compound  symmetry  system  functional  work function Φ [eV]
BaPb3(0001)  R-3m, rhombohedral  22.9 Å film  DFT-PBE  3.2
Ti4CN3  C2/m  (010) surface, 4.5 Å film  DFT-r2SCAN  3.5
IrCo2Ni  -  (100) film, about 10 Å thick ({100} on the underlying tetragonal axes), with Pt for the outermost Co  RPBE  4.6
RuCoNiSi6(100)  Imm2, orthorhombic  7.6 Å film  DFT-r2SCAN  4.9
HfTiSi4  F222  (110) surface, 4.3 Å film  DFT-PBE  3.6
ordered WSi0.5Ge1.5(010)  Amm2, orthorhombic  9.4 Å film  DFT (LDA)  4.7
rhodium monogermanide(100)  Pnma, orthorhombic  5.7 Å film  DFT-r2SCAN  4.9
FePtNi  P3m1  (11-20) surface, 4.0 Å film  DFT-r2SCAN  4.5